Calculations on an ordered monolayer of the phosphonic acid C11H26NO3P (R-PO(OH)2 → RPO3H* + ½ H2, R = 11-aminoundecyl) on bare Ni(111) (4.81 molecules per nm², 1 per cell) with BEEF-vdW on rev-vdW-DF2 geometries (remark: not checked against measurements; uncertain by about 0.2 μB) yield a change in slab spin moment due to the molecular overlayer (ferromagnetic state) of 0.2 μB per molecule.